Simulation summary

Calculations on CdHg3Se2Te2 in Cmm2, orthorhombic with revM06 yield an average volume per atom of 32 A^3/atom.

Calculations on N2O in Pnma (at 4 GPa) with rVV10 yield an average volume per atom of 12 A^3/atom.

Calculations on HfNb2AlC4 in Pmmm, orthorhombic with PBEsol yield a ΔEf of -0.5 eV/atom.

Calculations on Cr2Sn in I4/mmm, tetragonal with PET-OMat-S (machine-learned potential) yield a single-crystal elastic constant C44 of 61.03 GPa, a Poisson's ratio (Hill) of 0.280, a longitudinal acoustic velocity (polycrystalline average) of 4.662 km s⁻¹, a vt (polycrystal) of 2.575 km s⁻¹ and a Debye temperature from elastic wave velocities of 348.6 K.

With r2SCAN+D3(BJ), we obtain for Hf2ZrTeS4Se in Cm a ΔEf of -1.7 eV/atom.

Calculations on SrZn2F6 in P-31m (-1% uniaxial strain along [1-100]) with r2SCAN+D3(BJ)-ATM yield a theoretical Eg^dir of 5.590 eV.

With HSE06, we obtain for LaScGa2 in P4/mmm (-0.5% uniaxial strain along [001]) (remark: without LO-TO splitting) a maximum zone-center phonon frequency (no LO-TO splitting) of 205 cm-1.

With OFR2, we obtain for Sn2Si3C4Ge in R3m (at 6 GPa) an average volume per atom of 14 A^3/atom.

Calculations on LaNiCu2 in R-3m (on the lattice of SrNiCu2) with WC yield a theoretical band gap of 0.0 eV.

Calculations on HfCu4Al3 in P4/mmm, tetragonal (cell parameters taken from HfIr4Al3) with HISS yield an electronic DOS in a window of about ±0.2 eV centered on the Fermi energy of 0.255 states/eV per atom.

With PBEsol, we obtain for Ba3Zr2PbO9 in P-3m1, trigonal ((0001) plane strained biaxially by -2.25%) an E(ε) − E(0) of 13.19 meV per atom and an average in-plane normal stress (+ tensile, − compressive) of -6.423 GPa.

With PBEsol, we obtain for B2Al4P5As in P3m1 (+1.5% biaxial strain in the (0001) plane, other dimensions held) (remark: without LO-TO splitting) a maximum zone-center phonon frequency (no LO-TO splitting) of 698 cm-1.

Calculations on ZnAsSe in P-3m1, trigonal with PET-MAD-S 1.6 (machine-learned potential) yield an average volume per atom of 26 A^3/atom.

Calculations on KTlGeCl6 in F-43m, cubic with HSE06 yield a lowest ω_opt(Γ) (< 0 if imaginary) of 12.08 cm-1.

With r2SCAN, we obtain for Sr8RuRh3 in Pm-3m, cubic an average volume per atom of 32 A^3/atom.

With PET-OMat-S (machine-learned potential), we obtain for InGa3AlN5 in R3m (+0.8% biaxial strain in the (0001) plane) a lowest ω_opt(Γ) (< 0 if imaginary) of 71.95 cm-1.